Al(C2H5)3* → Al(C2H5)2* + C2H5* on Ti-precovered, Al-terminated Al3Ti(110) (17.9 Ti/nm²), surface cell area 1.4 nm² by harmonic transition-state theory on optB88-vdW//rev-vdW-DF2 (remark: the same calculation in rev-vdW-DF2 missed its lab check on clean surfaces' barriers; the program warned about an electronic state; no saddle, and the path may rise further; may be too fast, as any rise to the separated fragments isn't counted) → log₁₀ of the surface reaction probability per collision from the gas phase at 300 °C 0.0
CH3O* + NH3* → CH3OH* + NH2* step on the (100) surface of HfN with mixed Hf/N termination by RPBE//rev-vdW-DF2 (remark: not checked against measurements) → surface reaction energy ΔE, each adsorbate in its own cell 1.13 eV
cleavage of CH3CH(CH3)OH* into CH3C(CH3)OH* and H* on the (0001) face of ruthenium predosed with 1.9 chd per square nanometre, 1.59 nm² cell, chd: 1,3-cyclohexadiene by optB88-vdW//rev-vdW-DF2 (remark: the same calculation in rev-vdW-DF2 missed its lab check on clean surfaces' barriers) → ETS − EIS, with the adsorbed reactant as initial state 1.00 eV
alpha-Al2O3, Nb(Al) defect, total spin moment of 2 μB in the 0 charge state and 3 μB in the -1 charge state by HSE06 → (-/0) defect level above the top of the valence band 6.18 eV, (-/0) defect level below the bottom of the conduction band 1.94 eV
Ta at the Σ7 (321)[-111] symmetric tilt grain boundary in fcc Ir, one solute atom per 0.83 nm² by RPBE (remark: only its sign in r2SCAN was checked against measurements) → change in ideal work of separation per segregant atom, Rice-Wang thermodynamic model, segregant at its most favourable site on either fracture surface (negative if embrittling) -0.16 eV
gaseous ScCl2(OtBu), name: (tert-butoxo)dichloroscandium by binary-encounter-Bethe (BEB) theory on G0W0 levels//ωB97X-D3(BJ) (remark: not checked against measurements) → total electron ionization (EI) cross-section maximum 23.4 Å², position of the maximum in the electron ionisation cross-section 74 eV
amorphous indium zinc oxide with an atomic In:Zn ratio of 1:5, Zn atom (bonded to 4 O at 1.88 to 2.03 Å), quenched structure 4, no defects by HSE06 on r2SCAN geometries (remark: such values missed their lab check; a learned potential made the glass) → ⁶⁷Zn quadrupolar coupling constant C_Q 17.3 MHz
GaN(0001) with every outermost Ga singly capped (NH2:NH3 = 3:1), after adsorptive uptake of 5.7 HCl nm⁻², 1.05 nm² surface cell by r2SCAN+rVV10 (remark: a rebuilt layer, which a real surface needn't reach; the polar slab has an unscreened field) → change in the vacuum level from the unmodified surface, with potentials aligned deep in the slab 1.26 eV
α-cristobalite SiO2(101) with 4.9 single silanols per nm², Si atom (in a molecule with no bond to the surface; bonded to 3 O and C) of intact adsorbed SiMe(OMe)3, coverage 0.61 per nm² by PBEsol ΔSCF on r2SCAN+rVV10 geometries (remark: not checked against measurements) → core-level Si 2p3/2 binding-energy shift (relative to Si bonded to 3 O and C in gaseous SiMe(OMe)3) 0.90 eV
TiO2(101) (anatase, clean surface), surface Ti atom (bonded to 5 O, and to O of the adsorbate; 0.7 Å below the adsorbate-free surface's top heavy atom) beside intact adsorbed EtOH, θ = 0.86 nm⁻² by HSE06 ΔSCF on r2SCAN+rVV10 geometries (remark: its calibration, in a metal, may not carry over; less sure for a transition metal in a compound) → Ti 2p3/2 BE (vs. E_vac of the adsorbate-free surface, one-point calibration to experiment) 463.72 eV
amorphous indium zinc oxide with an atomic In:Zn ratio of 5:1, In atom (bonded to 6 O at 2.09 to 2.34 Å), quenched structure 5, no defects by r2SCAN (remark: such values missed their lab check, which had only other elements; a learned potential made the glass) → ¹¹⁵In quadrupolar coupling constant C_Q -146 MHz, EFG asymmetry parameter η 0.29
thermal ALD of ZrAl3 on Al-terminated D023-ZrAl3(110) from ZrCl4, then Al(CH3CH(CH2)CH3)3, doses: 10 Pa for 2 s then 100 Pa for 10 s, with 5 s purges by a mean-field microkinetic model on rev-vdW-DF2 (worse than guessing on published processes) (remark: this model missed its lab check; the cycles deposit an excess of the co-reactant's metal; the co-reactant alone keeps depositing its own metal) → net Al GPC at 100 °C 2.8 atoms/nm², net Zr GPC at 100 °C 0.0053 atoms/nm²
S_1 on Cu(100) by RPBE (remark: not checked against measurements) → adsorption energy relative to the free atom (negative = bound) -4.467 eV
interstitial H near the interface of SiO2 on the polar faces of Al0.25Ga0.75N, 3.4 Å into the Al0.25Ga0.75N from interface 1, the metal face, (0001), of Al0.25Ga0.75N against SiO2, bonded to 1 N at charge +1, bonded to 2 Al + 1 Ga at charge -1 by TASK (remark: one site in one model; shallow levels aren't counted; its depth differs with its charge) → stable charge state at the VBM of Al0.25Ga0.75N 1 e, q (EF at Al0.25Ga0.75N CBM) -1 e
organosilicate glass (SiCOH) with 25% of the bridging O atoms replaced by CH2 (Si32C16O48H32 supercell), reaction Si-C + H2S → Si-SH + H-C of one molecule with one Si-C bond, one typical bond, r = 1.84 Å, θ(Si–C–X) = 110°/110°/110°, nearest neighbors of attacked Si: 3 O and 1 C, of leaving C: 2 H and 2 Si by r2SCAN+rVV10 (remark: the glass is a bond-switching model) → zero-point vibrational energy correction for the pre-reactive complex with respect to the separated molecule and glass 0.03 eV, ZPVE contribution to the reaction energy ΔEr (w.r.t. the gas-phase reactant and guest-free glass) 0.14 eV
hydroxylated monoclinic HfO2(-111), with 2.3 terminal OH and 2.3 bridging OH per nm², adsorbed product of the step O-Hf(NMe2)3* + O → O-Hf(NMe2)2(NMeCH2)* + OH (earlier: Hf(NMe2)4 binds at O-H and loses NMe2 as HNMe2), coverage 0.76 per nm² by r2SCAN on r2SCAN+rVV10 geometries (remark: the product may have lower forms) → adsorbate-induced VL shift vs. the surface before adsorption -0.59 eV
GaSb in F-43m, recoiling Sb atom, bonded to 4 Ga, 144-atom cell at 0 K, kicked along [0.75 0.4 1], 54° from pointing at a bonded neighbour, on a line that passes 1.4 Å from the Sb atom 4.1 Å ahead, one trajectory after a recoil of 13.1 eV by r2SCAN molecular dynamics → instantaneous KE of the primary recoil (t = 7.68 fs) 12.63 eV, instantaneous KE of the primary recoil (t = 10.19 fs) 12.32 eV, instantaneous KE of the primary recoil (t = 15.32 fs) 11.58 eV, instantaneous KE of the primary recoil (t = 23.34 fs) 10.44 eV, instantaneous KE of the primary recoil (t = 34.66 fs) 9.26 eV, instantaneous KE of the primary recoil (t = 53.19 fs) 6.86 eV
initially bare rutile SnO2(110), after adsorbing 7.0 HBr per nm², 1.29 nm² cell by r2SCAN+rVV10 (remark: a rebuilt layer, which a real surface needn't reach; sensitive to the slab's thickness) → change in the vacuum level from the unmodified surface, with potentials aligned deep in the slab 1.19 eV
bare In0.5Ga0.5As(110), etch step *AsH2 + *AsH → *As + AsH3(g) (AsH3 forming from AsH2 and a neighbouring AsH; once the site has reacted with 3 HBr), 1.46 nm² cell by HSE06-D3(BJ)//r2SCAN+rVV10 (remark: not checked against measurements; a higher saddle may lie on the way; the alloy is an ordered stand-in; the initial surface may have a lower form; the product's form varies between like surfaces) → transition-state energy relative to the adsorbed products 0.92 eV
NiSi in Pnma, randomly placed Mg atoms on Si sites, 12.0 per 100 lattice sites, or 24% of the Si sites by LDA on PBEsol geometries (remark: a cell changed shape, which a film might not allow) → electronic density of states at the Fermi energy, N(EF) 0.32 states/(eV atom)
amorphous In-Ga-Zn oxide (In:Ga:Zn = 5:1:3), 12 non-hydroxyl O atoms (those within 4 Å of the defect) at interstitial H (charge -1; as a hydroxyl; nearest metals Zn at 2.5 Å, Zn at 2.8 Å, In at 2.8 Å, In at 2.8 Å and Zn at 2.8 Å) by r2SCAN (remark: not checked against measurements; a learned potential made the glass; it may ionize in a larger cell; metals trap two of the electrons, and in HSE06 such forms are almost never as stable as charge +1; includes a lasting rearrangement of the glass; without the cell's charged background, about 0.2 eV higher per unit of positive charge) → average initial-state O 1s BE shift vs. the same atoms in the defect-free cell 0.12 eV
vacuum-separated Hf0.5Zr0.5O2 (111) slab containing 5 cation planes and constructed from the nonpolar orthorhombic structure (space group Pbcn), orientation referred to a 4.9 × 5.7 × 5.2 Å cell, alternate Hf and Zr planes, in-plane dimensions relaxed with areas kept as cut, clean slab by one-shot HSE06 on r2SCAN+rVV10 orbitals and geometries (remark: not checked against measurements) → total energy of the corresponding bulk phase relative to the bulk m-phase (P21/c) 82.2 meV per cation
reaction Cu(dmap)2* + H* → Cu(dmap)* + Hdmap* on Al/Cu-terminated η2-CuAl(001) (axes b < c < a), Hdmap: 1-dimethylamino-2-propanol, dmap: 1-dimethylamino-2-propoxide by harmonic transition-state theory on optB88-vdW//rev-vdW-DF2 (remark: the same calculation in rev-vdW-DF2 missed its lab check on barriers) → log10 of the forward rate constant in s⁻¹ at 200 °C, per site at unit coverages -6.5, log10 of the forward rate constant in s⁻¹ at 300 °C, per site at unit coverages -2.7, log10 of the forward rate constant in s⁻¹ at 400 °C, per site at unit coverages -0.1, log10 kb (s⁻¹ per site, unit coverages) at 300 °C 2.8
O on B's site beside O on N's site in free-standing monolayer h-BN by rev-vdW-DF2 (remark: the same atoms are lower as another defect; the conduction band edge is a weakly bound state; such values missed their lab check) → (0/+) defect level below the bottom of the conduction band 4.84 eV, (-/0) defect level below the bottom of the conduction band 0.53 eV